With HSE06-D3(BJ)//r2SCAN+rVV10, we obtain for the reaction N-H* + MoO2(acac)2 → N-MoO2(acac)* + Hacac (MoO2(acac)2 = bis(acetylacetonato)dioxomolybdenum) at a full inhibitor layer of acetylacetone (enol) (bound by Hacac + NH2* → C5H7O2* + NH3; 3.4 per nm²), less one molecule per cell, on amorphous Si3N4 with surface densities of 4.3 NH2 and 4.3 NH per nm² (1.16 nm² cell) (remark: not checked against measurements; its edge-sharing tetrahedra may be unusually reactive; one patch of a glass that a learned potential made; the slab has a lower form) a transition-state energy relative to the separated reactants of 1.14 eV, a ΔETS, inhibited minus uninhibited surface, each at its best site of 1.84 eV, an adsorbed-product state energy with respect to the isolated reactants of 0.10 eV and a reaction energy to the fully separated products, referenced to the separated reactants of 0.24 eV. Calculations on a Rh-for-La substitution in hexagonal La2O3 with r2SCAN (remark: this charge state isn't settled) yield a Bader charge of the Rh atom in charge state +6 of 1.95 e.